Computed values

| Compound | Symmetry | Method | Energy above the convex hull [meV per atom] | Energy of cohesion [eV atom⁻¹] | Crystal density [g/cm³] | Formation energy E_f calculated with spin–orbit coupling (SOC) [eV atom⁻¹] | lab value |
|---|---|---|---|---|---|---|---|
| SnP2O3Cl8 | #2 | r²SCAN+rVV10 | 0.0 | 3.54 | 2.63 | -1.423 | density 2.52 g/cm³ (single crystal, X-ray density, X-ray diffraction) |